First-principles data

TaAu₃ [P4/mmm, No. 123]; PET-MAD-S 1.6 (machine-learned potential); enthalpy of formation: -0.09 eV/atom
ordered BaS₀.₅Se₀.₅ [R3m, No. 160], on the lattice of Sr2SSe; HSE06; computed energy band gap: 2.73 eV
Pb2ZnSn2S5 [R-3m]; PET-OMat-S (machine-learned potential); lowest ω_opt(Γ) (< 0 if imaginary): -56.20 1/cm
MgY₂Cu [P4/mmm, No. 123], on the lattice of MgY2Ag; r2SCAN; ρλ perpendicular to the c-axis: 12.88 10⁻¹⁶ Ω m²; product of resistivity and electron mean free path along the c direction: 16.54 10⁻¹⁶ Ω m²